First-principles data

compound & system & theory & remark & result \\
\hline
clean TiN(100) surface & reaction MoCl5 → MoCl4* + Cl* at a full inhibitor layer of 1,2-ethanedithiol (bound by ethanedithiol → C2H5S2* + ½ H2; 3.4 per nm²), in-plane cell area 1.78 nm², pressure of the gas 10 Pa & transition-state theory on r2SCAN+rVV10 & not checked against measurements; from a constrained structure, not a true saddle; other bonds change too; the inhibitors move aside, over an unknown barrier; the rate leaves out the wait in a deeper state, so may be far too fast; the reference layer relaxed to a lower form; the top may be a constrained point on the way into the layer; with estimated vibrations & log10(k$_{rev}$/s⁻¹) at 400 °C 1.3; log10 of the reaction probability per surface collision at 400 °C 0.0 \\
clean (110) facet of W & reaction Mo(NMe2)4 → C8H23MoN4* + H* (by C-H scission; Mo(NMe2)4 = tetrakis(dimethylamido)molybdenum) at a full inhibitor layer of aniline (bound by aniline → C6H6N* + ½ H2; 2.7 per nm²), less one molecule per cell,, in-plane cell area 1.48 nm², pressure of the gas 10 Pa & transition-state theory on r2SCAN+rVV10 & not checked against measurements; an unconfirmed saddle; with estimated vibrations & log10(k$_{rev}$/s⁻¹) at 250 °C -1.2; log10 of the reaction probability per surface collision at 250 °C -6.5 \\
clean (10$\bar{1}$0) facet of Ru & reaction MoCl5 → MoCl4* + Cl*, in-plane cell area 0.92 nm², pressure of the gas 10 Pa & transition-state theory on optB88-vdW//r2SCAN+rVV10 & r2SCAN+rVV10 missed its lab check on sticking probabilities; r2SCAN+rVV10's magnetism here may be an artefact & log10(k$_{rev}$/s⁻¹) at 250 °C 4.9 \\